amorphous GaZnO_x (Ga/Zn = 1/5), O atom (bonded to 1 Ga and 3 Zn; to 1 Ga and 2 Zn without the defect; 3.48 Å from the defect) at interstitial H (charge +1; as a hydroxyl; nearest metals Zn at 2.4 Å, Zn at 2.5 Å, Zn at 2.6 Å, Zn at 2.6 Å and Ga at 2.8 Å) by LAK on r2SCAN geometries (remark: such values missed their lab check; a learned potential made the glass) => C_Q(¹⁷O) -1.44 MHz
non-crystalline In2O3, O atom (bonded to 3 In at 2.03 to 2.16 Å), sample 5, generated by quenching, no defect introduced by r2SCAN with semicore states (remark: such values missed their lab check; a learned potential made the glass) => C_Q(¹⁷O) 4.36 MHz
amorphous In-Ga-Zn oxide (In:Ga:Zn = 1:3:6), O atom (bonded to 4 Zn; 3.40 Å from the defect) at interstitial H (charge -1; as H on metal; nearest metals Zn at 1.6 Å, Zn at 1.7 Å, Zn at 2.9 Å, Zn at 3.1 Å and Zn at 3.2 Å) by r²SCAN (remark: such values missed their lab check; a learned potential made the glass; usually not the lowest form at this charge; includes a lasting rearrangement of the glass) => C_Q(¹⁷O) -2.44 MHz, η (EFG) 0.63
amorphous InGaO_x (In/Ga = 2/1), O atom (bonded to 3 In and 1 Ga at 2.00 to 2.20 Å), sample 6, generated by quenching, no defect introduced by r2SCAN with semicore states (remark: such values missed their lab check; a learned potential made the glass) => C_Q(¹⁷O) -1.75 MHz
amorphous InGaO_x (In/Ga = 1/2), O atom (bonded to 1 In and 2 Ga; to 2 In and 1 Ga without the defect; 1.51 Å from the defect) at an O vacancy holding one H (charge -1; as H on metal; the missing O was bonded to 3 Ga; nearest metals Ga at 2.0 Å, Ga at 2.0 Å, Ga at 2.6 Å, In at 3.2 Å and Ga at 3.3 Å) by HSE06 on r2SCAN geometries (remark: such values missed their lab check; a learned potential made the glass; metals trap two of the electrons, and in HSE06 such forms are almost never as stable as charge +1) => C_Q(¹⁷O) 5.11 MHz
a-InGaZnO (In:Ga:Zn = 1:3:2), O atom (bonded to 1 Ga and 2 Zn; 2.94 Å from the defect) at interstitial H (charge -1; as a hydroxyl; nearest metals Ga at 2.3 Å, Zn at 2.5 Å, Zn at 3.0 Å, In at 3.2 Å and Zn at 3.4 Å) by HSE06 on r2SCAN geometries (remark: such values missed their lab check; a learned potential made the glass; metals trap two of the electrons, and in HSE06 such forms are almost never as stable as charge +1) => C_Q(¹⁷O) 5.16 MHz
a-InGaZnO (In:Ga:Zn = 2:3:1), O atom (bonded to 2 In and 2 Ga; to 1 In and 2 Ga without the defect; 2.42 Å from the defect) at an O vacancy with one H 5.5 Å away (charge +1; as H on metal; the missing O was bonded to 1 In and 2 Ga; the metals nearest to the vacant site are Ga at 1.8 Å, Ga at 2.1 Å, In at 2.3 Å, Ga at 2.8 Å and Ga at 3.3 Å) by HSE06 on r2SCAN geometries (remark: such values missed their lab check; a learned potential made the glass) => C_Q(¹⁷O) 4.12 MHz
non-crystalline Ga2O3, O atom (bonded to 3 Ga; 3.18 Å from the defect) at an O vacancy with one H 2.9 Å away (charge -1; as H on metal; the missing O was bonded to 3 Ga; the metals nearest to the vacant site are Ga at 1.3 Å, Ga at 1.6 Å, Ga at 2.6 Å, Ga at 3.5 Å and Ga at 3.5 Å) by r²SCAN (remark: such values missed their lab check; a learned potential made the glass; metals trap two of the electrons; the sign means little, as η is near 1) => C_Q(¹⁷O) 5.13 MHz, η (EFG) 0.96
amorphous InZnO_x (In/Zn = 5/1), O atom (bonded to 4 In at 2.18 to 2.28 Å) (the higher in coupling of 2 such), sample 6, generated by quenching, no defect introduced by LAK on r2SCAN geometries (remark: such values missed their lab check; a learned potential made the glass) => C_Q(¹⁷O) 1.84 MHz
a-InGaZnO (In:Ga:Zn = 1:4:1), O atom (bonded to 2 Ga and 2 Zn; 2.87 Å from the defect) at interstitial H (charge +1; as a hydroxyl; nearest metals Ga at 2.3 Å, Zn at 2.4 Å, Zn at 2.4 Å, Ga at 2.7 Å and Ga at 3.0 Å) by HSE06 on r2SCAN geometries (remark: such values missed their lab check; a learned potential made the glass) => C_Q(¹⁷O) 4.48 MHz
amorphous InGaO_x (In/Ga = 3/1), O atom (bonded to 3 In; 2.82 Å from the defect) at an O vacancy (charge 0; the missing O was bonded to 4 In; nearest metals In at 1.8 Å, In at 2.0 Å, In at 2.4 Å, In at 2.6 Å and In at 3.3 Å) by r²SCAN (remark: such values missed their lab check; a learned potential made the glass; it may ionize in a larger cell) => C_Q(¹⁷O) 5.26 MHz, η (EFG) 0.13
amorphous In-Zn oxide (In:Zn = 2:1), O atom (bonded to 3 In; 2.67 Å from the defect) at interstitial H (charge -1; as H on metal; nearest metals In at 1.8 Å, In at 1.9 Å, Zn at 2.9 Å, In at 3.0 Å and In at 3.2 Å) by LAK on r2SCAN geometries (remark: such values missed their lab check; a learned potential made the glass; usually not the lowest form at this charge) => C_Q(¹⁷O) 4.18 MHz